DFT results

* YCoSi2 in Cmcm: anisotropic Eliashberg theory in r²SCAN superconducting temperature by anisotropic Eliashberg theory in r2SCAN, with any correction for spin-orbit coupling 1.2 K
* Zr3SnO8 in P-1: DFT (r2SCAN) volume 12 Å³/atom
* monoclinic Ag3ZnIn (010) surface in P2_1/m: DFT (r2SCAN) surface energy 0.8 J/m2
* monoclinic silver metatitanate (Ag2TiO3) in C2/c: HSEsol theoretical band gap 2.7 eV